With r2SCAN meta-GGA, we obtain for wurtzite AlAs (P6₃mc) (at a pressure of 4 GPa) a volumetric strain of -4.633 %.

Calculations on CdSiN₂ (I4̄2d) (at a pressure of 4 GPa) with r2SCAN meta-GGA yield a volumetric strain of -1.970 %.

With r2SCAN meta-GGA, we obtain for Zn₂SiO₄ (I4̄2m) (at a pressure of 6 GPa) a volumetric strain of -4.786 %.

With HSE06 hybrid DFT, we obtain for GePb₂Te₃ (P3̄m1) (at a pressure of 6 GPa) a volumetric strain of -10.02 %.

With r2SCAN meta-GGA, we obtain for InAl₂PAs₂ (I4̄m2) (at a pressure of 3 GPa) a volumetric strain of -3.657 %.

Calculations on MgAlGaSnAs₄ (I4̄) (at a pressure of 1 GPa) with HSE06 hybrid DFT yield a volumetric strain of -1.523 %.

With r2SCAN meta-GGA, we obtain for Ga₂AlNAs₂ (I4̄m2) (at a pressure of 10 GPa) a volumetric strain of -8.270 %.

With r2SCAN meta-GGA, we obtain for Mg2SnSiN4 (I-42m) (at 15 GPa) a volumetric strain of -7.417 %.

Calculations on magnesium lithium tin telluride (MgLi₂SnTe₄) (I4̄) (at a pressure of 3 GPa) with HSE06 hybrid DFT yield a volumetric strain of -9.287 %.

With r2SCAN meta-GGA, we obtain for 8H-SiC (P63mc) (at 2.5 GPa) a volumetric strain of -1.071 %.

With r2SCAN meta-GGA, we obtain for gallium aluminum nitride (GaAl₂N₃) (P6₃mc) (at a pressure of 8 GPa) a volumetric strain of -3.524 %.

Calculations on intermetallic Ta₂CoRu₅ (I4/mmm) (at a pressure of 6 GPa) with r2SCAN meta-GGA yield a volumetric strain of -1.952 %.

With DFT (PBEsol), we obtain for Ga₃NPAs (P3m1) (at a pressure of 5 GPa) a volumetric strain of -4.839 %.

Calculations on AuIn3As2Te2 (P-4m2) (at 2 GPa) with r2SCAN meta-GGA yield a volumetric strain of -3.416 %.

With DFT (PBEsol), we obtain for ordered Mg₀.₅Zn₀.₅O (P6̄m2) (at a pressure of 3 GPa) a volumetric strain of -1.972 %.

With r2SCAN meta-GGA, we obtain for intermetallic La₄Sc (R3̄m) (at a pressure of 1 GPa) a volumetric strain of -3.587 %.